DFT results

When Al on In's site with added F near the interface of amorphous HfO2 on amorphous In2O3 (6.7 Å into the amorphous In2O3 from interface 1) is calculated with hybrid DFT (HSE06) (remark: one site in one model; one charge is only metastable; the glass itself may hold the carrier; includes a wider rearrangement of the stack; involves a charge at which the stack's own anions bond to each other; this method missed its lab check), the trap energy E_T − E_V for the +1/0 transition, with respect to the a-In₂O₃ valence band is 2.19 eV.